cubic Pd6SrNaSi (331) surface (space group F-43m) / r2SCAN meta-GGA / surface energy: 1.28 J/m2
BaSr2BiI2Br (space group P4/mmm), (110) surface / r2SCAN meta-GGA / surface energy: 0.30 J/m2
tetragonal Cu2CaSi2 (112) surface (space group I4/mmm) / r2SCAN meta-GGA / surface energy: 1.22 J/m2
tetragonal lithium indium diselenide (LiInSe2) (space group P-4m2), (113) face / r2SCAN+rVV10 / surface energy: 0.59 J/m2
triclinic W6OsHfSr24N32 (11-1) surface (space group P1) / r2SCAN meta-GGA (remark: may be polar) / surface energy: 0.92 J/m2
orthorhombic Pb2SrS3 (011) surface (space group Immm) / r2SCAN+rVV10 / surface energy: 0.56 J/m2
trigonal Ca4Sr4Ba4H5F19 (01-12) surface (space group P3m1) / r2SCAN meta-GGA / surface energy: 0.46 J/m2
orthorhombic Fe3MnN4 (010) surface (space group Pmc2_1) / r2SCAN meta-GGA / surface energy: 1.37 J/m2
orthorhombic Pt2FeNa (101) surface (space group Pnma) / r2SCAN meta-GGA / surface energy: 0.85 J/m2
tetragonal AlIn2BAs4 (110) surface (space group I-4) / r2SCAN meta-GGA / surface energy: 0.70 J/m2
orthorhombic Sn2PtBa (170) surface (space group Cmcm) / r2SCAN meta-GGA / surface energy: 0.60 J/m2
rhombohedral AuTa3 (02-21) surface (space group R-3m) / r2SCAN meta-GGA / surface energy: 2.18 J/m2
hexagonal Nd3NaSiS7 (21-31) surface (space group P6_3) / r2SCAN meta-GGA / surface energy: 0.74 J/m2
Zr2BeAl3 (space group R-3m), (10-11) surface / r2SCAN meta-GGA / surface energy: 1.80 J/m2
orthorhombic molybdenum trioxide (010) surface / r2SCAN meta-GGA / surface energy: 0.07 J/m2
trigonal Hg3Nb3Ta12N7 (0001) surface (space group P-31m) / r2SCAN meta-GGA / surface energy: 0.78 J/m2
rhombohedral Sn3CrGe3Te7 (01-12) surface (space group R3) / r2SCAN meta-GGA / surface energy: 0.22 J/m2
monoclinic InBi2Y5S12 (10-1) surface (space group C2/c) / r2SCAN meta-GGA / surface energy: 0.56 J/m2
monoclinic HfScLaCaO6 (112) surface (space group Pc) / r2SCAN meta-GGA / surface energy: 1.38 J/m2
orthorhombic Ti2Zn3O7 (001) surface (space group Cmc2_1) / r2SCAN meta-GGA / surface energy: 1.25 J/m2
tetragonal Al6Ca2O11 (110) surface (space group P4_2/mnm) / r2SCAN meta-GGA (remark: may be polar) / surface energy: 1.73 J/m2
triclinic Cs2Ge2SiO7 (1-10) surface (space group P-1) / r2SCAN+rVV10 / surface energy: 0.37 J/m2
monoclinic Al3YTe6 (110) surface (space group P2/m) / r2SCAN+rVV10 (remark: may be polar) / surface energy: 0.39 J/m2
Al2SbP (space group I-42d), (112) surface / r2SCAN meta-GGA / surface energy: 0.95 J/m2